Computed values

r²SCAN on HSE06 geometries predicts that Al on Ga's site next to Mn on Ga's site in wurtzite GaN [P63mc] (charge 0, spin 2, about Cs symmetry, nucleus: Ga with 4 N at 1.94 to 1.95 Å, 3.2 Å from the atom with the most spin, mean of 2 alike) (remark: the isotropic part lacks core polarization; in a test radical the isotropic part was over 25% off the all-electron value) has an isotropic hf interaction constant a of ⁶⁹Ga of 20.3 MHz and an axial hyperfine coupling constant b of ⁶⁹Ga (with A∥ = a + 2b) of 1.34 MHz.

DD-PBE0 on HSE06 geometries predicts that a tantalum-on-gallium substitution (Ta_Ga) in β-Ga₂O₃ [C2/m] (charge +1, spin 1/2, on the Ga site with 6 O at a mean 2.00 Å, about Cs symmetry, nucleus: Ga with 4 O at 1.83 to 1.85 Å, 3.34 Å from the atom with the most spin, mean of 2 alike) (remark: sensitive to the k-mesh; rough, as it's sensitive to the k-mesh; the isotropic part lacks core polarization) has an isotropic hf interaction constant a of ⁶⁹Ga of 57.1 MHz and an axial hyperfine coupling constant b of ⁶⁹Ga (with A∥ = a + 2b) of 2.07 MHz.